DFT results

Q: What does ωB97X-D3(BJ) give for the gas-phase oxidative addition Ir(Me-amd)(CO)2 + CH4 → IrH(Me-amd)(CH3)(CO)2 (Me-amd: N,N'-dimethylacetamidinate)?
A: The Hirshfeld stockholder charge of the first reactant's iridium atom is 0.06 e, the second reactant's reacting C–H bond length is 1.10 Å, the C–H Mayer bond order in the second reactant (reacting bond) is 1.00 and the Hirshfeld charge of the carbon atom in the second reactant is -0.17 e.

Task: estimate the ωB97X-D3(BJ) result for the gas-phase oxidative addition Ir(hfac)(CO) + CH3CH2I → Ir(C2H5)(hfac)I(CO) (hfac: hexafluoroacetylacetonate).
Answer: Hirshfeld stockholder charge of the first reactant's iridium atom 0.16 e, second reactant's reacting C–I bond length 2.13 Å, C–I Mayer bond order in the second reactant (reacting bond) 1.03 and second reactant's Hirshfeld charge on the reaction-site carbon atom -0.08 e